Cd4Zn3SeTe6 (R3m), P atom occupying a Te lattice site (PTe) (site 3 of 6), substituted fraction x = 1/18 by r2SCAN+rVV10 (remark: doubtful: it includes the strain energy of another functional's geometry) -> energy of substitution 1.3 eV
B19 WIr by r2SCAN meta-GGA -> DOS near EF (about ±0.2 eV) 0.592 states/eV per atom, mean Fermi velocity ⟨vF⟩ 6.000 10⁵ m/s
zirconium sulfide (Zr5S8) (R-3m), Cl atom occupying a S lattice site (ClS) (4-fold site), substituted fraction x = 1/32 by r2SCAN+SOC (remark: doubtful: it includes the strain energy of another functional's geometry) -> energy of substitution 0.1 eV
ytterbium nickel phosphide (YbNi2P2) (I4/mmm), (100) face, t_film = 9.6 Å by HSE06 hybrid DFT -> DOS near EF (about ±0.2 eV) 0.348 states/eV per atom
BeZn3Se4 (R3m), (11-20) surface, 9.7 Å film by HSE06 hybrid DFT -> mean nearest-neighbour (NN) spacing 2.339 angstrom, geometric slab thickness excluding atomic radii 8.430 angstrom, smallest interatomic separation 2.153 angstrom
BaPbFeNbO6 (F-43m) by HSE06 hybrid DFT -> calculated energy gap 2.8 eV
ScBiSb2Se6, neutral Sb vacancy defect (VSb) (3-fold site) in a sheet, 20-atom simulation cell by r2SCAN meta-GGA -> calculated maximum gap around the Fermi energy 1.099 eV, calculated electronic gap between occupied and empty levels 0.000 eV
barium tin oxide (BaSnO3) (C2/c) by MACE-MPA-0+D3(BJ) (machine-learned potential) -> E_form -2.3 eV per atom
potassium scandium telluride (KScTe4) (P4/nbm) by r2SCAN meta-GGA -> arithmetic mean of the Voigt and Reuss shear moduli 18.39 GPa, Hill-averaged Young's modulus 46.06 GPa, elastic stiffness coefficient c11 67.91 GPa, elastic stiffness coefficient c12 47.63 GPa, elastic stiffness coefficient c13 9.88 GPa, elastic stiffness coefficient c33 38.40 GPa
Y-Cu-Zn-Ga compound Y4CuZn2Ga (R-3m) by HSE06 hybrid DFT -> DOS near EF (about ±0.2 eV) 0.630 states/eV per atom
rubidium gold fluoride (RbAuF6) (R-3), neutral native F interstitial (F_i), 24-atom simulation cell by PBEsol+D3(BJ) -> calculated electronic gap between occupied and empty levels 0.941 eV
TaMo3S4Se4, Te substituting for S (site 2 of 4) in a sheet, 1 in 12 by GFN1-xTB (tight binding) -> DOS near EF (about ±0.4 eV) 0.491 states/eV per atom
calcium palladium gallium germanide (Ca3PdGa3Ge2) (P31m), Sn atom occupying a Ge lattice site (SnGe), substituted fraction x = 1/6 by r2SCAN meta-GGA -> DOS near EF (about ±0.4 eV) 0.330 states/eV per atom
2H-YCuO2, Hg atom occupying a Cu lattice site (HgCu), substituted fraction x = 1/8 by r2SCAN meta-GGA -> energy of substitution 2.0 eV
Ti-Pt-Pd-Ga compound Ti2PtPdGa2 (P-6m2), Hg atom occupying a Ga lattice site (HgGa) (next to 3 Pd, 2 Pt and 6 Ti), Hg doping level: 6.25% by HISS -> DOS near EF (about ±0.4 eV) 0.425 states/eV per atom
scandium niobium silicide (ScNb2Si2) (P4/mbm), (100) face, t_film = 17.1 Å by DFT-LDA (remark: doubtful: it includes the strain energy of another functional's geometry) -> surface energy γ 2.8 J/m²
Ca-Ru-Sn compound CaRu4Sn6 (I-42m), Al atom occupying a Sn lattice site (AlSn) (site 1 of 2), substituted fraction x = 1/18 by r2SCAN meta-GGA -> a-axis length 6.850 angstrom, unit-cell edge length c 9.864 angstrom, average distance from the dopant site to its 4 nearest neighbors 2.637 angstrom, volumetric strain based on volume per atom -0.860 %
barium palladium phosphide (BaPdP) (I4_1md), (100) face, t_film = 10.9 Å by DFT (PBEsol) -> DOS near EF (about ±0.2 eV) 0.641 states/eV per atom
barium nickel germanide (BaNi2Ge) (P6_3/mmc), (10-10) face, t_film = 7.1 Å by DFT (PBEsol) (remark: doubtful) -> DOS near EF (about ±0.2 eV) 0.738 states/eV per atom
LaVO4 (I41/a), (001) surface, 5.9 Å film by r2SCAN+D3(BJ)-ATM -> surface energy γ 0.8 J/m²
CdZn5S5Se (Cm) by HSE06 hybrid DFT -> calculated maximum gap around the Fermi energy 2.458 eV, calculated electronic gap between occupied and empty levels 2.458 eV
zircon (ZrSiO4), Ag atom occupying a Si lattice site (AgSi), substituted fraction x = 1/6 by r2SCAN meta-GGA -> a-axis length 6.645 angstrom, unit-cell edge length c 6.082 angstrom, average distance from the dopant site to its 4 nearest neighbors 1.968 angstrom, volumetric strain based on volume per atom 2.045 %
AgZn2Ga (P4/mmm), (110) surface, 9.6 Å film by HSE06 hybrid DFT (remark: doubtful: it includes the strain energy of another functional's geometry) -> surface energy γ 0.4 J/m²
scandium indium oxide (ScInO3) (R-3), Cl atom occupying an O lattice site (ClO), Cl doping level: 16.7% by DFT-LDA -> calculated maximum gap around the Fermi energy 1.807 eV, calculated electronic gap between occupied and empty levels 0.000 eV